Computed values

| Compound | Space group | Method | Formation energy [eV per atom] |
|---|---|---|---|
| Ta$_{3}$AlB$_{8}$ | P6/mmm, #191 | r²SCAN | -0.52 |
| Ba$_{3}$In$_{2}$O$_{6}$ | I4/mmm, #139 | r²SCAN | -2.41 |
| ZrFe$_{3}$Si$_{2}$ | C2/m, #12 | r²SCAN | -0.46 |
| LuNi$_{4}$As$_{2}$ | P4$_{2}$/mnm, #136 | r²SCAN | -0.62 |
| Ca$_{2}$Zn$_{2}$As$_{3}$ | C2/m, #12 | r²SCAN | -0.94 |
| Ti$_{4}$NbGe$_{3}$ | I4/mcm, #140 | r²SCAN | -0.68 |
| Cs$_{2}$PbTe$_{3}$ | C2/m, #12 | r²SCAN+rVV10 | -0.77 |
| Ni$_{5}$Pt$_{6}$ | P1, #1 | r²SCAN | -0.08 |
| AgInSiSe4 | I-4 | r²SCAN+rVV10 | -0.50 |
| Th$_{3}$Cu$_{11}$ | Immm, #71 | r²SCAN+rVV10 | -0.13 |
| Ca$_{2}$Cd$_{2}$Bi$_{3}$ | C2/m, #12 | r²SCAN+rVV10 | -0.58 |
| RaB$_{2}$O$_{4}$ | Pbcn, #60 | r²SCAN | -2.83 |
| GaGeO3 | P-31m | HSEsol | -1.79 |
| Sr24V15O60(AsO4) | R3m | r²SCAN | -3.09 |
| Cs$_{16}$Ag$_{8}$Sc$_{7}$SbBr$_{48}$ | Fm-3m, #225 | HSEsol | -1.64 |
| Cu$_{2}$GeTeS$_{2}$ | Cm, #8 | HSE06 | -0.29 |
| La$_{6}$Rh$_{3}$Ir | P2$_{1}$/m, #11 | r²SCAN+rVV10 | -0.64 |
| NdCu2Sn2 | C2/m | r²SCAN+rVV10 | -0.49 |
| Sc3Ni2 | P4/mbm | r²SCAN | -0.34 |
| NaAsS$_{2}$ | P2$_{1}$/c, #14 | r²SCANh | -0.72 |
| Ca$_{2}$HgZnTe$_{4}$ | I-42m, #121 | r²SCAN | -0.95 |
| LiFeGe$_{2}$O$_{6}$ | C2/c, #15 | r²SCAN+U | -1.94 |
| Sr4AuZn3 | P4/mmm | r²SCAN | -0.31 |
| LaMgCu$_{2}$ | P6$_{3}$/mmc, #194 | r²SCAN | -0.15 |